- Zr4NiGa (space group P4/mcc, tetragonal): MS-B86bl average volume per atom 19 Å3/atom
- OsHCl6 (space group C2/m, monoclinic), point defect Mn_Os, 1/4 substitution: SCAN+rVV10 (remark: doubtful: it includes the strain energy of another functional's geometry) ΔE_sub -2.0 eV
- TaNb2W8 (space group C2/m, monoclinic): r²SCAN+SOC average volume per atom 16 Å3/atom
- Hg6SeTe5 (space group P2, monoclinic), point defect Te_Hg^{×} (site 2 of 4), 24-atom supercell, referenced to the pure elements: DFT (PBEsol) defect formation energy 1.0 eV